## Zn2SnO4 (P4122), Be on Sn's site
DD-RSH-CAM results
remark: this charge state isn't settled
nearest-neighbour Be–O distance, charge state +2: 1.59 Å
displacement of Be from the lattice site in charge state +2: 0.84 Å
nearest-neighbour Be–O distance, charge state +1: 1.61 Å
displacement of Be from the lattice site in charge state +1: 0.75 Å
nearest-neighbour Be–O distance, charge state -1: 1.55 Å
displacement of Be from the lattice site in charge state -1: 0.95 Å